Calculations on H interstitial in low-density amorphous InGaZnO$_{4}$ (5.24 g/cm³) (-1 charge, hydroxyl H on an O linked to In at 2.12, 2.22 Å, next O at 1.95 Å from H) with r²SCAN (remark: a learned potential made the glass; this method's wavenumbers just missed their lab check) yield a harmonic O–H stretch wavenumber of 3579 1/cm, an O–H bond length of 0.974 Å and a Bader charge on H of 0.58 e.
With TASK on r²SCAN geometries, we obtain for bulk ZnO (P63mc) in which titanium occupies 6.25% of the zinc positions (impurity density 2.6×10²¹ cm⁻³) (periodically doped with neutral impurities, r2SCAN cell parameters from before doping, excluding SOC) (remark: not checked against measurements; dopant states pin the Fermi level, so the carrier count is an estimate) a titanium character of the conduction band edge of 1.6 % and a conduction band edge spin splitting (minority minus majority) of 0.087 eV.
With HSE06 on r²SCAN geometries, we obtain for a Zn atom (bonded to 4 O; to 5 O without the defect; 2.75 Å from the defect) at interstitial H (charge +1; as a hydroxyl; nearest metals Zn at 2.3 Å, Zn at 2.4 Å, Zn at 2.8 Å, In at 2.9 Å and Zn at 2.9 Å) in amorphous In-Ga-Zn oxide (In:Ga:Zn = 4:2:3) (remark: such values missed their lab check; a learned potential made the glass) a ⁶⁷Zn quadrupole coupling C_Q (eQV_zz/h) of -23.4 MHz.
With CCSD(T)//ωB97X-D3(BJ), we obtain for the gas-phase dissociative electron attachment e⁻ + GaMe3(OH2) → GaMe2(OH2)⁻ (as loosely held pieces) + CH3 (remark: not checked against measurements) an E$_{th}$ (thermochemical, 0 K) of 2.17 eV.